{"compound": "bare Mo(110) versus bare amorphous HfO2", "system": "initial uptake of MoO2Cl2 after the inhibitor (dimethylamino)trimethylsilane (100 Pa; a full layer wherever it stays), precursor partial pressure 10 Pa", "method": "transition-state theory on r2SCAN+rVV10 (no better than guessing on published processes)", "remark": "this method missed its lab check on sticking probabilities; first steps on ideal surfaces, not a film's selectivity; one patch of a glass that a learned potential made; this approach missed its lab check on selectivity; uptake on Mo(110) may be too high; uptake on bare HfO2 is rough", "log10 of the uptake rate on Mo(110) over that on bare HfO2 (550 °C)": 0.0}